First-principles data

[HSE06-D3//r2SCAN+rVV10] GaEt3 adsorbed on dried amorphous SiO2, with strained, exposed Si and 1.4 free OH per nm², coverage 0.69 per nm², reacted: split into GaC4H10 (on O) and C2H5 (on Si), 1 Ga-C bond opened (remark: the same calculation in r2SCAN+rVV10 missed its lab check; one small patch, and a learned potential made the glass; the surface is metastable, as it has a lower form; other products may be lower): reactive adsorption energy from the gas (negative if exothermic) = -3.59 eV
[ωB97M-V/SMD//B3LYP-D4 with no outer waters] the aqueous equilibrium [Sc(H2O)7]³⁺ + C2H4NO2⁻ ⇌ [Sc(C2H5NO2)(OH)(H2O)4]²⁺ + 2 H2O, ligand, in any protonation state: glycinate (remark: this method missed its lab check; the method's mean absolute error on like measurements is 8.1 log units): log10 of the association constant at 25 °C = 17.5, ΔG°_rxn(25 °C) = -100.0 kJ/mol
[RPBE] coherently strained Ag on Rh(100) (remark: the same calculation in r2SCAN+rVV10 missed its lab check on wetting): film growth energy per atom for ML 1 with unstrained bulk metal as the reference (negative sign = wetting) = -0.36 eV, differential formation energy per atom of monolayer 2 (reference: unstrained bulk metal) = 0.07 eV, differential formation energy per atom of monolayer 3 (reference: unstrained bulk metal) = 0.10 eV, difference in surface energy between the 1 ML-covered and clean substrate, film atoms referenced to the bulk metal = -0.77 J/m², first-layer binding energy per atom with respect to isolated gas-phase atoms (positive if bound) = 2.37 eV, burial energy per atom of the first monolayer, below the substrate's top layer = 1.03 eV
[r2SCAN-D4//ωB97X-D3(BJ)] gas-phase ion-pair dissociation e⁻ + AsOBr → AsO⁺ + Br⁻ + e⁻ (remark: not checked against measurements): thermodynamic threshold (T = 0 K) = 8.19 eV
[ωB97M-V//ωB97X-D3(BJ)] gas-phase dissociation YHEt2⁻ (rearranged) → YEt2⁻ (rearranged) + H (remark: not checked against measurements): ΔE_diss(0 K) = 2.82 eV
[scalar-relativistic CCSD(T)] S–Ca pair (neutral atoms, isolated), lowest-lying state found, measured from the free-atom dissociation limit (remark: not checked against measurements): interatomic potential at 0.15 Å = 11148.8 eV, interatomic potential at 0.2 Å = 6396.4 eV, interatomic potential at 0.25 Å = 4073.9 eV, interatomic potential at 0.3 Å = 2807.6 eV, interatomic potential at 0.35 Å = 1932.6 eV, interatomic potential at 0.4 Å = 1365.9 eV
[rev-vdW-DF2//r2SCAN+rVV10] amorphous MoO₃ slab with a surface OH density of 4.1 per nm², modeling the native oxide on molybdenum, reaction SiMe3(NMe2) → SiMe3* + NMe2* (SiMe3(NMe2) = (dimethylamino)trimethylsilane), 1.46 nm² periodic slab model (remark: r2SCAN+rVV10 missed its lab check on barriers; a lower, reacted state exists; an electron probably moves on adsorption; one patch of a glass that a learned potential made; the adsorbed molecule is an ion): activation energy Ea referenced to the adsorbed state = 1.10 eV
[HSE06 on r2SCAN geometries] indium zinc oxide (amorphous, 5 In per 1 Zn), metal atom (of those within 4 Å) whose 1s level changes most at interstitial H (charge +1) (remark: such values missed their lab check, which had only other elements; a learned potential made the glass): average absolute ¹¹⁵In quadrupole coupling constant C_Q over 5 sites occupied by In = 251 MHz, smallest absolute ¹¹⁵In quadrupole coupling constant C_Q among 5 sites where the atom is In = 138 MHz, upper end of the range of ¹¹⁵In C_Q magnitudes at 5 indium sites = 333 MHz, standard deviation (1σ) of the magnitude of the ¹¹⁵In quadrupolar coupling constant C_Q over 5 In sites = 79 MHz
[RPBE on r2SCAN+rVV10 geometries] shorted metal-ferroelectric-metal structure of Pca2_1 Hf₀.₅Zr₀.₅O₂(001) with O-terminated RuO₂(100) as top and bottom electrodes, 8 cation planes thick, ordered alloy, rutile RuO2 strained to fit the film, abrupt single-domain model, polarization counted from cubic fluorite, polarized from bottom to top, with one O vacancy in the outermost layer at the bottom interface, one per 79 Å², neutral cell (remark: not checked against measurements; an energy is sensitive to spin; the film became distorted at an interface): VFE (uncorrected, relative to O₂ at 0 K) = 1.16 eV
[HSE06+rVV10 on r2SCAN+rVV10 geometries] Hf single atom on pristine 1H-phase WSe₂ monolayer, free-standing, adsorption geometry, 81-atom sheet under periodic boundary conditions: highest occupied molecular orbital (HOMO) energy with respect to the vacuum on the atom's side of the sheet = -3.98 eV, E_LUMO vs. vacuum level on the side with the atom = -3.40 eV
[r2SCAN with HSE06 band edges + a polaron self-interaction correction] beta-trisilicon tetranitride, point defect Sr_Si: zero-phonon line for electron capture in charge state -1 = 3.14 eV, relaxation energy for electron capture in charge state -1 = 0.85 eV, average vibrational quantum for electron capture by a centre of charge -1 = 100 meV, lower limit of the Huang-Rhys parameter for electron capture at q = -1 = 8.5, classical ΔEb for nonradiative electron capture at charge -1 = 1.56 eV, PL FWHM (300 K, electron capture, initial charge -1) = 0.70 eV
[optB88-vdW//rev-vdW-DF2] SiH₂Cl* -> SiH₂* + Cl* on RhSi(011) with the MnP structure, Si-terminated, in the b < a < c setting (remark: the same calculation in rev-vdW-DF2 missed its lab check): energy barrier for the surface reaction from the adsorbed initial state = 0.07 eV
[r2SCAN] amorphous InGaZnO_x (In/Ga/Zn molar ratio 3/1/2), In atom (bonded to 6 O; to 5 O without the defect; 2.60 Å from the defect) at interstitial H (charge -1; as a hydroxyl; nearest metals In at 2.6 Å, In at 2.6 Å, Ga at 2.7 Å, Zn at 2.8 Å and In at 3.1 Å) (remark: not checked against measurements; a learned potential made the glass; it may ionize in a larger cell; metals trap two of the electrons, and in HSE06 such forms are almost never as stable as charge +1; without the cell's charged background, about 0.2 eV higher per unit of positive charge; with the core hole its sign may differ): In 1s binding energy shift in the initial-state approximation, relative to the In mean in the pristine film = -0.43 eV, initial-state contribution to the In 1s binding energy shift, referenced to the same atom with no defect present = -0.24 eV
[RPBE//rev-vdW-DF2] AlCpCl2 adsorbed on Al-terminated Al3Ti(110) (remark: the same calculation in rev-vdW-DF2 missed its lab check): adsorption energy ΔE_ads (exothermic negative) = -0.89 eV, E_f (vs. Al(s), CH₄(g), HCl(g), H₂(g)) = 3.53 eV
[RPBE-D3//r2SCAN+rVV10] CF on Si(100)-(2×1) with each dimer atom capped by a single H, coverage 0.85 per nm², reacted: its C on 2 Si, inserted into a surface bond, and in the surface 1 Si-Si bond opened (remark: not checked against measurements): reactive adsorption energy from the gas (negative if exothermic) = -3.20 eV
[HSE06 ΔSCF on r2SCAN geometries] w-aluminium nitride, Va_N-B_Al associate, charge +3, atom: Al with 4 N at 1.82 to 2.21 Å and 2 Al at 2.64 Å, 2.6 Å from the defect (remark: such values missed their lab check, which had only other elements): Al 2p core-level binding energy shift from the defect-free crystal = 1.71 eV
[RPBE] face-centred cubic Ir(111) / O / face-centred cubic Ir(111) stack with O at 6.9 × 10¹⁴ cm⁻², lower layer first, close-packed directions parallel, aligned electrodes (remark: the same calculation in r2SCAN missed its lab check; an idealized interface): work of separation along the weakest cleavage plane = 1.78 J/m²
[r2SCAN] dimolybdenum nitride (Mo₂N) (I4₁/amd), Ni solute, chemical-potential range limited by precipitation of the pure elements or by vacancies forming spontaneously, without other compounds as competing phases (remark: this method missed its lab check; the host's order may not be its lowest; the perfect host can distort, which makes this less sure; may not be converged with the cell's size; this route is in doubt): equilibrium activation energy for diffusion by the Mo vacancy mechanism, relative to its most stable site (Mo-rich limit) = 2.83 eV, Q (V_Mo mechanism, equilibrium, N-rich, from the most stable site) = 2.81 eV
[rev-vdW-DF2] CCHCHCHCCHC on Rh(211) (remark: this method missed its lab check): formation energy w.r.t. CH₄(g) + H₂(g) = 6.34 eV
[r2SCAN ΔSCF] gallium zinc oxide (amorphous, 5 Ga per 1 Zn), O atom (neighbours Ga at 1.88 Å (which has 4 O), Ga at 1.91 Å (6 O), Zn at 1.94 Å (4 O); 2.53 Å from the defect) at interstitial H (charge -1; as H on metal; nearest metals Ga at 1.5 Å, Ga at 2.0 Å, Ga at 3.2 Å, Zn at 3.3 Å and Ga at 3.6 Å) (remark: not checked against measurements; a learned potential made the glass; usually not the lowest form at this charge; includes a lasting rearrangement of the glass; without the cell's charged background, about 0.2 eV higher per unit of positive charge): O 1s core-level binding energy shift relative to the O average in the defect-free film = -0.88 eV
[PBEsol] tetragonal P42/nmc phase of Hf₀.₅Zr₀.₅O₂ with La on 6.25% of the cation sublattice, 1.56% of O sites vacant for charge compensation and a further 1.56% vacant without compensation, no applied stress, one SQS realization with cell contents Hf₁₅Zr₁₅La₂O₆₂ (remark: not checked against measurements; the tetragonal cell is distorted, and is tetragonal only on average; the cell is held, and may deform if free; the atoms moved further after the cell was relaxed, which leaves some stress): orientationally averaged ε∞ = 5.55
[LAK on r2SCAN geometries] amorphous InGaZnO_x (In/Ga/Zn molar ratio 2/1/2), Ga atom (bonded to 4 O; 3.31 Å from the defect) at interstitial H (charge -1; as a hydroxyl; nearest metals Zn at 2.6 Å, In at 2.7 Å, In at 2.7 Å, In at 2.8 Å and Zn at 3.0 Å) (remark: such values missed their lab check; a learned potential made the glass; metals trap two of the electrons, and in HSE06 such forms are almost never as stable as charge +1; includes a lasting rearrangement of the glass): ⁷¹Ga quadrupolar coupling constant C_Q = -16.8 MHz
[transition-state theory on HSE06-D3(BJ)//r2SCAN+rVV10] Cu native-oxide surrogate, Cu₂O(100) with 5.6 bridging OH per square nanometer, reaction H2 → H* + H*, 1.43 nm² supercell, gas pressure 10 Pa (remark: r2SCAN+rVV10 missed its lab check on barriers; a higher saddle may lie on the way; a lower path may exist; with estimated vibrations): log10 of the surface reaction rate constant relative to the adsorbed state, k in s⁻¹, T = 250 °C = -5.1
[r2SCAN] CuAl2 (I4/mcm), C-C pair (interstitial C), θ phase structure, 96-site supercell, 3.16 Å apart, sharing 2 host neighbours, each C beside 5 Al (remark: not checked against measurements): E_bind (> 0 attractive, < 0 repulsive) = -0.272 eV